## Be(10-10) grown on CaIr2P2(10-10)
r²SCAN+rVV10 results
remark: this method failed a lab check: work of separation
work of separation: 2.33 J/m^2

## Cu2SnTe3(010) grown on TiSi2(010) (Fddd)
r²SCAN+rVV10 results
work of separation: 1.54 J/m^2
minimum distance across the interface d_min: 2.25 angstrom
contact potential difference Φ(Cu2SnTe3) − Φ(TiSi2): 0.06 eV

## NbSb2(10-1) grown on Hf(0001)
r²SCAN+rVV10 results
work of separation: 2.46 J/m^2
minimum distance across the interface d_min: 2.69 angstrom
contact potential difference Φ(NbSb2) − Φ(Hf): 0.24 eV

## Nb5Ge3(110) grown on Nb3Au(110)
r²SCAN+rVV10 results
work of separation: 4.93 J/m^2
minimum distance across the interface d_min: 2.61 angstrom
contact potential difference Φ(Nb5Ge3) − Φ(Nb3Au): -0.38 eV